Within LDA, TiGeO4 [F-43m] (remark: doubtful: the cell and its end members may not have kept one structure) is found to have an enthalpy of mixing ΔH_mix from the Fd-3m end members TiO2 and GeO2 of -52.72 meV per atom.